{"formula": "Cs3PO4", "sg": "No. 44", "xc": "GGA-PBEsol", "volumetric mass density [g/cm^3]": 4.70}
{"formula": "CsBrCl2", "sg": "R-3m", "xc": "r2SCAN+rVV10", "volumetric mass density [g/cm^3]": 3.70, "energy relative to competing phases [meV/atom]": -59, "cohesive energy [eV/atom]": 2.56}
{"formula": "SrPdS2", "sg": "No. 63", "xc": "r²SCAN", "volumetric mass density [g/cm^3]": 4.56, "energy relative to competing phases [meV/atom]": 87}
{"formula": "Ra2AgBi", "sg": "Fm-3m", "xc": "r²SCAN", "volumetric mass density [g/cm^3]": 7.90, "energy relative to competing phases [meV/atom]": 54, "cohesive energy [eV/atom]": 2.70}
{"formula": "(ClO2)BF4", "sg": "Cc", "xc": "r2SCAN+D4", "volumetric mass density [g/cm^3]": 2.49, "energy relative to competing phases [meV/atom]": -32}
{"formula": "chalcopyrite BeSiAs2", "sg": "I-42d", "xc": "r²SCAN", "volumetric mass density [g/cm^3]": 4.10}
{"formula": "CrOBr", "sg": "No. 59", "xc": "r2SCAN+U+rVV10", "volumetric mass density [g/cm^3]": 4.71, "energy relative to competing phases [meV/atom]": 59}
{"formula": "LaNiPb", "sg": "P63/mmc", "xc": "r²SCAN", "volumetric mass density [g/cm^3]": 9.01, "energy relative to competing phases [meV/atom]": 108, "cohesive energy [eV/atom]": 4.24, "total DOS at the Fermi energy [per eV per atom]": 0.77}
{"formula": "ThGeO4", "sg": "No. 63", "xc": "r²SCAN", "volumetric mass density [g/cm^3]": 6.97, "energy relative to competing phases [meV/atom]": 134, "cohesive energy [eV/atom]": 6.41, "lab value": "ThGeO4 (scheelite (α), I41/a): density = 8.05 g/cm³ (X-ray density)"}
{"formula": "Mg4Ti4C3O5", "sg": "No. 166", "xc": "r²SCAN", "volumetric mass density [g/cm^3]": 4.30, "energy relative to competing phases [meV/atom]": 23, "cohesive energy [eV/atom]": 6.13, "total DOS at the Fermi energy [per eV per atom]": 0.14}
{"formula": "Nd2ThN3", "sg": "Immm", "xc": "r2SCAN+rVV10", "volumetric mass density [g/cm^3]": 9.13, "energy relative to competing phases [meV/atom]": -4, "total DOS at the Fermi energy [per eV per atom]": 0.21}
{"formula": "BaCd2In2", "sg": "I4/mmm", "xc": "r²SCAN", "volumetric mass density [g/cm^3]": 6.77, "energy relative to competing phases [meV/atom]": 17, "cohesive energy [eV/atom]": 2.22, "total DOS at the Fermi energy [per eV per atom]": 0.46}
{"formula": "LiBaIrH6", "sg": "No. 156", "xc": "GGA-PBEsol", "volumetric mass density [g/cm^3]": 5.47}
{"formula": "TeI4F2", "sg": "No. 139", "xc": "rev-vdW-DF2", "volumetric mass density [g/cm^3]": 4.68, "energy relative to competing phases [meV/atom]": 134, "total DOS at the Fermi energy [per eV per atom]": 0.16}
{"formula": "TlBCl4", "sg": "No. 88", "xc": "r²SCAN", "volumetric mass density [g/cm^3]": 3.72, "energy relative to competing phases [meV/atom]": 38, "cohesive energy [eV/atom]": 3.38}
{"formula": "CsInTe2", "sg": "No. 140", "xc": "r2SCAN+rVV10", "volumetric mass density [g/cm^3]": 5.38, "energy relative to competing phases [meV/atom]": -72, "cohesive energy [eV/atom]": 3.03}